Simulation summary

TiN(111) ending in a complete oxygen layer at the would-be nitrogen sites, with every third O atom bonded to H, reaction O-H* + WCl5 → O-WCl4* + HCl, 0.93 nm² cell, gas at 10 Pa
functional: transition-state theory on optB88-vdW//r2SCAN+rVV10
remark: r2SCAN+rVV10 missed its lab check on sticking probabilities; a lower path may exist; other bonds change too
log10 of the reverse rate constant in s⁻¹ at 250 °C: 10.1
log10 of the reactive uptake coefficient at 250 °C: -1.4

W(110), with half a layer of O in threefold hollows (2×1), reaction Hf(NMe2)4 → C8H23HfN4* + H* (by C-H scission, on the surface's metal atoms; Hf(NMe2)4 = tetrakis(dimethylamido)hafnium) at a full inhibitor layer of aniline (bound by aniline → C6H6N* + ½ H2; 3.5 per nm²), 1.70 nm² cell, gas at 10 Pa
functional: transition-state theory on rev-vdW-DF2//r2SCAN+rVV10
remark: not checked against measurements; a product has no bond to the surface, and might desorb; with estimated vibrations
log10 of the reverse rate constant in s⁻¹ at 250 °C: 2.0

pristine Cu(110), reaction C5H14NSi* → CH2* + C4H12NSi* at a full inhibitor layer of (dimethylamino)trimethylsilane (bound by SiMe3(NMe2) → SiC5H14N* + ½ H2; 1.9 per nm²), 1.08 nm² cell
functional: transition-state theory on r2SCAN+rVV10
remark: this method missed its lab check on layers' densities and losses; the products may lie far above their lowest places; the saddle may be that of another motion; with estimated vibrations
log10 of the reverse rate constant in s⁻¹ at 250 °C: 10.9